{"formula": "orthorhombic Au₄BiIn₇", "sg": "Amm2, orthorhombic", "case": "+2.4% (100) biaxial strain", "xc": "r²SCAN", "mean density of states in a window of roughly ±0.4 eV centred on EF [states/eV per atom]": 0.338, "half-trace of the in-plane stress tensor (compression negative) [GPa]": 1.923}
{"formula": "trigonal S₇SeTaW₃", "sg": "P3m1, trigonal", "case": "-1.5% (0001) biaxial strain", "xc": "GFN1-xTB (tight binding)", "mean density of states in a window of roughly ±0.4 eV centred on EF [states/eV per atom]": 0.247, "strain energy per atom [meV per atom]": 5.568, "half-trace of the in-plane stress tensor (compression negative) [GPa]": -3.578}
{"formula": "monoclinic Ge₃Si₇Sn₂", "sg": "Cm, monoclinic", "xc": "TPSS", "mean density of states in a window of roughly ±0.4 eV centred on EF [states/eV per atom]": 0.166}
{"formula": "orthorhombic LiRb₂Te₃", "sg": "Cmcm, orthorhombic", "xc": "PBEsol", "remark": "doubtful", "mean density of states in a window of roughly ±0.4 eV centred on EF [states/eV per atom]": 0.423}